HSE06@PBE run on I6 Pt1 Rb2(1 1 1) surface (Fm-3m), 12.9 Å film finished: electron affinity (EA) = 4.67 eV
rev-vdW-DF2 run on chalcopyrite MgSiN2(1 1 0) surface (I-42d), 8.1 Å film finished: electron affinity (EA) = 3.12 eV
PBE+D3(BJ) run on ordered InSe0.75S0.25 (C2/m), 2D slab, 2 layers finished: electron affinity (EA) = 4.56 eV
PBE run on alpha-Al2O3 (R-3c), (0001) surface, 10.8 Å film finished: electron affinity (EA) = 1.70 eV; vs experiment: Al2O3 (phase not stated): electron affinity = 1.92 eV
HSE03 run on N3 Sc2 Y1(0 1 0) surface (Immm), 9.3 Å film finished: electron affinity (EA) = 2.84 eV
WC run on Cd2HgS2Se (P3m1), (11-20) surface, 8.6 Å film finished: electron affinity (EA) = 4.64 eV
LDA run on 2H-SnS2 (P-3m1), sheet, 3 layers finished: electron affinity (EA) = 5.52 eV; vs experiment: SnS2 (P-3m1): electron affinity = 4.16 eV (single crystal, 300 K, slight surface contamination, possible band bending, XPS and IPES)
HSE03 run on rock-salt MgO(1 1 0) surface, 22.5 Å film finished: electron affinity (EA) = 2.36 eV; vs experiment: MgO (Fm-3m): electron affinity = 1.2 eV
HSE06@PBE run on zinc-blende CdS(1 1 0) surface, 12.6 Å film finished: electron affinity (EA) = 4.32 eV; vs experiment: CdS (P63mc): electron affinity = 4.5 eV (n-type)
PBE0@PBE run on Cd1 Sb1 Se3, neutral vacant selenium site in a sheet, 30-atom cell (remark: doubtful) finished: electron affinity (EA) = 4.17 eV
PBE+D3 run on ordered Mg0.5Zn0.5O(1 0 0) surface (Pmn2_1), 8.3 Å film finished: electron affinity (EA) = 3.78 eV
PBE run on N1 Na1 O2(1 1 0) surface (Imm2), 11.9 Å film finished: electron affinity (EA) = 3.28 eV